Computed values

compound; system; theory; remark; thermodynamically stable charge state for EF at the Si0.25Ge0.75 valence band maximum [e]; stable defect charge state at EF = EC of Si0.25Ge0.75 [e]
interstitial H near the interface of SiO2 on relaxed Si0.25Ge0.75(001); 1.0 Å into the amorphous SiO2 from interface 2, bonded to 1 Ge + 1 Si at charge +1, bonded to 1 Si at charge -1; DFT-r2SCAN; "one site in one model; shallow levels aren't counted; its depth differs with its charge"; 1; -1